First-principles data

a-In-Zn-O (cation ratio In:Zn = 1:1), O atom (neighbours Zn at 1.95 Å (which has 4 O), In at 2.09 Å (5 O), In at 2.11 Å (5 O); 2.64 Å from the defect) at an O vacancy (charge +1; the missing O was bonded to 2 In and 1 Zn; nearest metals In at 1.9 Å, In at 2.0 Å, Zn at 2.1 Å, Zn at 3.4 Å and Zn at 3.4 Å)
functional: HSE06 on r2SCAN geometries
remark: a learned potential made the glass; it may ionize in a larger cell; this form is never the stable one in HSE06
net s spin on the atom (in its PAW sphere): 0.006 electrons
net p spin on the atom (in its PAW sphere): 0.030 electrons

thermal ALD of Al3Ta on Al-terminated Al3Ta(110) from Ta(CH3O)5, then AlH3(N(CH3)3), doses: 10 Pa for 2 s then 100 Pa for 10 s, with 5 s purges
functional: a mean-field microkinetic model on optB88-vdW//rev-vdW-DF2 (worse than guessing on published processes)
remark: this model missed its lab check; the model has no sink for the precursor's carbon, so any that stays limits growth; some by-products' volatility is assumed; saturation is unsure, as dense layers rebuild the surface; no growth of Al3Ta, with solid Ta2C favoured; that may be false, as this functional puts deposition too far uphill; the co-reactant alone keeps depositing its own metal; not yet steady
net Al growth per cycle (100 °C): 0.23 atoms/nm²
net Ta growth per cycle (100 °C): 0.11 atoms/nm²

diamond cubic Si (Fd-3m), interstitial Ag, with the pure elements as reservoirs
functional: r2SCAN with HSE06 band edges
remark: a lower state may be missing; not checked against measurements
formation energy with Fermi level in mid gap: 2.42 eV
most stable charge with Fermi level in mid gap: 1 e

amorphous In-Ga-Zn-O (In:Ga:Zn = 4:2:3), Zn atom (bonded to 4 O at 1.93 to 2.01 Å), non-defective cell, melt-quench realization 1
functional: r2SCAN with semicore states
remark: such values missed their lab check; a learned potential made the glass; the sign means little, as η is near 1
quadrupole coupling C_Q of ⁶⁷Zn: -14.2 MHz

2H-MoSe2 (P63/mmc), Se-site Si (Si_Se)
functional: DD-RSH-CAM
distance from the Si atom to its nearest neighbour, Mo (charge 0): 2.37 Å
displacement of the Si atom from the lattice site (charge 0): 0.39 Å

monoclinic HfO2 (P21/c), Hf-site Co (Co_Hf), charge -2, spin 3/2, about C1 symmetry, nucleus: O with 3 Hf at 2.10 to 2.19 Å and 1 Co at 2.22 Å, 2.22 Å from the atom with the most spin
functional: HSE06 hybrid DFT
principal ¹⁷O hyperfine value (smallest in size): -7.56 MHz
principal ¹⁷O hyperfine value (middle in size): -7.63 MHz
principal ¹⁷O hyperfine value (largest in size): -13.7 MHz
core-polarization part of the isotropic ¹⁷O hyperfine coupling: 0.92 MHz

ordered Hf0.5Zr0.5O2 (Pc), Hf-site Ge (Ge_Hf), polar orthorhombic phase, Hf and Zr in alternate (001) planes, charge -1, spin 1/2, about C1 symmetry, nucleus: Ge with 3 O at 1.85 to 1.93 Å, part of the defect and with the most spin
functional: r2SCAN on HSE06 geometries
remark: this charge is never the stable one
net spin on the atom (in its Voronoi cell): 0.461 electrons

lanthanum-doped zinc blende Al0.75Sc0.25N, 8.33 at.% on the cation sublattice, stress-free, Al32Sc12La4N48 SQS supercell, one configuration
functional: HSE06 on r2SCAN+rVV10 geometries
remark: this method missed its lab check
computed band gap (counting any defect levels): 3.59 eV